Simulation summary

Compound	Space group	Method	Shortest B–N distance [Å]	Shortest Co–B distance [Å]	Shortest Y–N distance [Å]
Co2Y3B2N3	No. 139	r²SCAN	1.51	2.06	2.35